Compound & Symmetry & System & Method & Remark & Result \\
\hline
triclinic VTaS5 & P-1 & - & DFT-PBEsol & - & ΔHf -0.7 eV per atom \\
tetragonal cesium tetrabromomanganate(II) & I4/mmm & - & DFT-PBEsol & not the ground state & ΔHf -1.5 eV per atom \\
monoclinic Ni2Ge2TeSe & P21 & - & DFT-r2SCAN & - & calculated density 7.435 g/cc; average nearest-neighbor distance ⟨dNN⟩ 2.438 angstrom; lattice parameter along the a axis 5.937 angstrom; b-axis lattice constant 5.946 angstrom; unit-cell parameter c 5.938 angstrom; conventional unit-cell parameter β 90.65 ° \\
triclinic C6H6In2F2O4 & P-1 & at 1 GPa & r2SCAN+D3(BJ)-ATM & - & average volume per atom 10 A^3/atom \\
monoclinic Sn2TiWSe8 & C2/m & -1% biaxial strain in the (001) plane & DFT-r2SCAN & - & lattice parameter along the a axis 12.93 angstrom; b-axis lattice constant 7.746 angstrom; unit-cell parameter c 7.215 angstrom; calculated density 6.017 g/cc; average nearest-neighbor distance ⟨dNN⟩ 2.579 angstrom; shortest bond length from Sn to its first coordination sphere 2.734 angstrom \\
monoclinic ordered In0.5Al0.5S & C2/m & - & PET-OMAD-S (machine-learned potential) & doubtful: it includes the strain energy of another functional's geometry & ΔHf -0.8 eV per atom \\
orthorhombic PbSrCu2Lu2Se6 & Amm2 & - & DFT-PBEsol & - & polycrystalline shear modulus in the Voigt-Reuss-Hill approximation 16.24 GPa; E_Hill 44.44 GPa; Poisson's ratio (Voigt–Reuss–Hill average) 0.368; longitudinal sound velocity vl (polycrystalline) 3.204 km s⁻¹; transverse sound velocity vt of the polycrystalline aggregate 1.462 km s⁻¹ \\
tetragonal Pt2Cr & I4/mmm & - & DFT-PBEsol & - & lattice parameter along the a axis 2.703 angstrom; unit-cell parameter c 11.47 angstrom; calculated density 17.53 g/cc; average nearest-neighbor distance ⟨dNN⟩ 2.623 angstrom \\
monoclinic WHfO5 & C2/m & +1% uniaxial strain along [001] & AM05 & - & calculated direct gap Eg,dir 2.034 eV \\
tetragonal Zn2OSe & P4/nmm & - & SevenNet-l3i5 (machine-learned potential) & - & lowest zone-centre optic mode frequency (negative when imaginary) -95.06 cm-1 \\
orthorhombic Sn2Co2Ni & Pmma & on the lattice of NiCo2Ge2 & DFT (LDA) & - & D(E) averaged from about 0.2 eV below to about 0.2 eV above EF 0.696 states/eV per atom; highest spin magnetic moment among all atomic sites 0.000 μB \\
Co2NiAl & Fm-3m & -1.6% uniaxial strain along [111] & SCAN & - & magnetic moment per atom 0.7 μB/atom \\
UVC2 & Pnma & - & DFT-PBEsol & - & calculated band gap 0.0 eV \\
urea phase I (CH4N2O) & - & at 2 GPa & rVV10 & - & conduction-band effective mass 0.73 m0 \\
36H-SiC & P3m1 & +0.5% biaxial strain in the (0001) plane & PET-OMAD-S+D3(BJ) (machine-learned potential) & - & strain energy 0.929 meV atom⁻¹; mean in-plane stress σ∥ (positive = tensile) 2.894 GPa \\
rhombohedral ordered Sn0.6Ge0.1Si0.3 & R3m & - & PET-OMAD-S (machine-learned potential) & without LO-TO splitting & highest Γ-point phonon frequency 367 cm-1 \\